Simulation summary

With DFT-r2SCAN, we obtain for MgAu14Ga (P4/mmm) a formation enthalpy of -0.11 eV/atom. Calculations on ScRu2Sn (Fm-3m) with DFT-r2SCAN yield a formation enthalpy of -0.54 eV/atom. With DFT-r2SCAN, we obtain for the Sc-Cu-Ga compound Sc₃Cu₂Ga (P4/mmm) a formation enthalpy of -0.41 eV/atom. Calculations on InMo₆Se₄S₄ (P1) with DFT-r2SCAN yield a formation enthalpy of -0.69 eV/atom. Calculations on platinum vanadium oxide (PtV₃O₉) (C2/c) with DFT-r2SCAN yield a formation enthalpy of -2.06 eV/atom. With DFT-r2SCAN, we obtain for magnesium aluminum antimonide (Mg₁₆Al₁₂Sb) (Cm) a formation enthalpy of -0.01 eV/atom. With DFT-r2SCAN, we obtain for La₂MnO₂Se₂ (P4̄m2) a formation enthalpy of -2.72 eV/atom. Calculations on niobium vanadium sulfide (Nb₅V₃S₂₀) (Cm) with r2SCAN+rVV10 yield a formation enthalpy of -1.04 eV/atom. With r2SCAN+rVV10, we obtain for Rb₄SiS₄ (P4₂/nmc) a formation enthalpy of -1.36 eV/atom. Calculations on BaMg7Al5 (Imm2) with DFT-r2SCAN yield a formation enthalpy of -0.09 eV/atom. With DFT-r2SCAN, we obtain for the Ni-Ga-Al compound Ni₉Ga₂Al (P4/mmm) a formation enthalpy of -0.33 eV/atom. With DFT-r2SCAN, we obtain for cerium rhodium silicide (Ce₂Rh₁₅Si₇) (Pm3̄m) a formation enthalpy of -0.91 eV/atom. Calculations on V3WCr2 (P4/mmm) with DFT-r2SCAN yield a formation enthalpy of 0.01 eV/atom. With DFT-r2SCAN, we obtain for Tl₃(HSeO₄)(SeO₄) (Cm) a formation enthalpy of -0.88 eV/atom. With DFT-r2SCAN, we obtain for palladium gold germanide (Pd₄Au₃Ge) (I4/mmm) a formation enthalpy of -0.20 eV/atom. With DFT-r2SCAN, we obtain for the Ba-Ni-Rh-Sn compound BaNiRhSn₂ (I4̄m2) a formation enthalpy of -0.48 eV/atom.